Crystal	Space group	Case	expt.	Functional	Remark	Result
tetragonal AcOBr	P4/nmm, tetragonal	-	-	r²SCAN	-	shortest Ac–O distance 2.49 Å; shortest Ac–Br distance 3.40 Å
lanarkite-type Pb2MoO5	-	-	refractive index = 2.18 (single crystal, at 633 nm)	r²SCAN	-	optical dielectric constant 4.39; ionic dielectric constant 15.7; index of refraction (n) 2.09; double refraction 0.117; reflectivity below the band gap 0.125; high-frequency polarizability α∞ 17.7 Å³ per formula unit
Nb5Pd4P4	I4/m	-	-	r²SCAN	-	free-carrier plasma frequency 2.6 eV; Fermi velocity vF (rms) 0.31 ×10⁶ m/s; N(EF) for both spins 0.41 per eV per atom; electron–phonon coupling constant λ 0.43; λtr 0.43; median phonon energy weighted by α_tr²F(ω)/ω 17 meV
orthorhombic CsNa2BO3	Pmmn, orthorhombic	-	-	r²SCAN	-	εs 7
AgGaTe2	P-4m2	holes	-	r2SCAN with spin–orbit coupling	The undoped crystal's own electrons and holes change the coefficient by 10 μV/K or more up to 10¹⁹ per cm³ at 300 K, up to 10¹⁹ at 600 K and up to 10²⁰ at 900 K, and the second set's often at heavier doping and lower temperature too. Those values, of which some even have their sign reversed, hang on the gap, and on giving electrons and holes the same relaxation time. r2SCAN usually makes a gap too narrow. HSE06 gives these bands a gap of 0.31 eV	peak relaxation-time-normalized power factor at 300 K 6.5 ×10¹⁰ W/(m K² s); peak relaxation-time-normalized power factor at 600 K 27 ×10¹⁰ W/(m K² s); peak relaxation-time-normalized power factor at 900 K 53 ×10¹⁰ W/(m K² s)
tetragonal C12H16AgBF4N4O2	P-4, tetragonal	-	-	r2SCAN+rVV10 and r2SCAN	signs depend on the cell's orientation	piezoelectric stress constant (e14) -0.04 C m⁻²; piezoelectric stress constant (e15) 0.04 C m⁻²; piezoelectric stress constant (e31) 0.05 C m⁻²; piezoelectric stress constant (e36) 0.01 C m⁻²
monoclinic NiN2Se2	C2/m, monoclinic	hole-type charge carriers	-	r2SCAN with spin–orbit coupling	The undoped crystal's own electrons and holes change the coefficient by 10 μV/K or more up to 10²⁰ per cm³ at 300 K, up to 10²⁰ at 600 K and up to 10²⁰ at 900 K, and the second set's often at heavier doping and lower temperature too. Those values, of which some even have their sign reversed, hang on the gap, and on giving electrons and holes the same relaxation time. r2SCAN usually makes a gap too narrow. HSE06 gives these bands a gap of 0.30 eV	thermoelectric power at 900 K and a carrier density of 1e+18 cm⁻³ -82 uV/K; thermoelectric power at 900 K and a carrier density of 1e+19 cm⁻³ -79 uV/K; thermoelectric power at 900 K and a carrier density of 1e+20 cm⁻³ -49 uV/K; thermoelectric power at 900 K and a carrier density of 1e+21 cm⁻³ 60 uV/K
rhombohedral Ba3Ir2O9	R-3c, rhombohedral	-	-	r2SCAN and HSE06	-	εs 17
rhombohedral In2AlCrO6	R3, rhombohedral	at a temperature of 300 K	-	r2SCAN+U	-	phonon frequency at 50% of cumulative κ_lat (grain size 100 nm) 94 cm-1; phonon frequency at 90% of cumulative κ_lat (grain size 100 nm) 248 cm-1
monoclinic Ba2Cd(BO3)2	C2/m, monoclinic	-	-	r²SCAN	-	energy above the hull (EAH) 0.0 meV per atom; cohesive energy Ec 5.84 eV per atom; ρ_calc 5.58 g cm⁻³
Na4OsH6	R-3c	-	-	r²SCAN	-	mean on-site force constant Φii of Na 45 N/m; mean on-site force constant Φii of Os 439 N/m; mean on-site force constant Φii of H 74 N/m
orthorhombic ZnBe2S3	Fdd2, orthorhombic	-	-	r²SCAN	signs depend on the cell's orientation	electro-optic tensor element r13 0.50 pm/V; electro-optic tensor element r23 -0.48 pm/V; electro-optic tensor element r42 -0.45 pm/V; electro-optic tensor element r51 0.40 pm/V; electro-optic tensor element r33 -0.04 pm/V